Computed values

HSE06 gives Tl2CrCl3F [Cmmm] a largest magnitude of the magnetisation integrated over one Cr-centred atomic sphere of 3.06 μB.